Compound & Method & Hirshfeld charge on the Ni in the first reactant [e] & C-I distance (reacting bond in the second reactant) [Å] & C-I Mayer bond order (reacting bond in the second reactant) & Hirshfeld charge on the C at the reaction site in the second reactant [e] \\
\hline
the gas-phase oxidative addition Ni(PF3)3 + CH3CH2I → Ni(C2H5)I(PF3)3 & ωB97X-D3(BJ) & -0.19 & 2.13 & 1.03 & -0.08 \\